Task: estimate the DFT-PBEsol result for Ru diffusion along the Σ5 (001) twist grain boundary in fcc Ir (remark: the same calculation in r2SCAN missed its lab check; not relaxed in its magnetic state).
Answer: energy of the segregated solute minus that at its most stable site in bulk Ir -0.04 eV